First-principles data

formula & space group & case & method & result & experimental value \\
\hline
TiSi₄C₅ & #82 & neutral V(Ti) center, cell size N_atoms = 40 & HSE06 hybrid DFT & computed widest gap near the Fermi level 1.189 eV; computed gap between filled and empty levels 1.189 eV; net spin moment of the cell 4 μB; largest spin moment on one atom 0.497 μB & - \\
HfPt2S6 & R-3 & - & revPBE0 & computed widest gap near the Fermi level 2.907 eV; computed gap between filled and empty levels 2.907 eV & - \\
chalcopyrite CuInTe₂ & - & Tl(In) center, substituted fraction x = 1/10 & HSE06 hybrid DFT & computed widest gap near the Fermi level 0.885 eV; computed gap between filled and empty levels 0.885 eV & undoped CuInTe2 (I-42d): band gap = 0.96 eV (approximate) \\
BaTiN2 & P4/nmm & neutral Ti vacancy, 32-atom cell & r2SCAN+D3(BJ) & computed widest gap near the Fermi level 0.879 eV; computed gap between filled and empty levels 0.000 eV & - \\